Hg2BrF2 [P-1, no. 2]; r²SCAN+rVV10; Bader partial charge averaged over Hg sites: 0.89 e; Bader partial charge averaged over Br sites: -0.37 e; Bader partial charge averaged over F sites: -0.71 e
Rb2Cd2InCl7 [I4/mmm, no. 139]; hybrid DFT (HSE06); calculated minimum vertical gap between the valence and conduction bands: 4.07 eV; calculated band gap with SOC: 3.56 eV
BaLaAgTeS2 [Cmcm, no. 63]; r²SCAN+rVV10; electron effective mass mn* (density of states): 1.4 m₀; electron effective density of states (Nc) at 300 K: 3.9e+19 per cm³; energy offset of the second conduction band from the first: 0.20 eV; effective mass of holes: 0.69 m₀; hole DOS mass mdh: 1.6 m₀; NV (300 K): 5e+19 per cm³
InSbTe2 [P4/mmm, no. 123]; r²SCAN+rVV10; C11: 77.9 GPa; C12: 55.9 GPa; C13: 21.8 GPa; C33: 118 GPa; C44: 11.8 GPa; C66: 48.2 GPa